Computed values

CaAl2Ge2 (P-3m1) / r²SCAN / shear modulus: 48 GPa / Young's modulus: 115 GPa